First-principles data

With MN15-L, we obtain for tetragonal Pt5Ni3 (space group P4/mmm) a near-Fermi-level density of states (DOS, window half-width ≈ 0.4 eV) of 1.063 states/eV per atom, a near-EF spin polarization of -67.60 % and a max. atomic spin moment ms of 1.101 Bohr magnetons.

Calculations on monoclinic Mg2InRu3Co6C3 (space group C2/m) with r²SCAN yield a near-Fermi-level density of states (DOS, window half-width ≈ 0.4 eV) of 0.552 states/eV per atom, a near-EF spin polarization of -52.15 % and a max. atomic spin moment ms of 1.072 Bohr magnetons.